DFT results

- rhombohedral CuGePSe(11-20) slab [R3m, #160], 9.6 Å thick layer: DFT (PBEsol) E_surf 0.59 J/m2